Computed values

* Co occupying Cu sites at the (211) twin boundary of θ-CuAl2, Γ = 1/0.74 atoms/nm²: GGA-PBEsol (remark: not checked against measurements) Rice-Wang change in the work of separation per solute atom (negative if embrittling) (solute at its most stable site on either fracture surface) 0.04 eV
* amorphous Si3N4 with 4.3×10¹⁴ cm⁻² NH2 and 4.3×10¹⁴ cm⁻² NH, reaction N-H* + SiH3Cl → N-SiH2Cl* + H2, in-plane cell area 1.16 nm²: ωB97M-V//r2SCAN+rVV10 (remark: r2SCAN+rVV10 missed its lab check on barriers; its edge-sharing tetrahedra may be unusually reactive; one patch of a glass that a learned potential made; other bonds change too; the slab has a lower form) activation barrier (from the adsorbed state) 1.73 eV, transition-state energy (relative to the separated reactants) 0.84 eV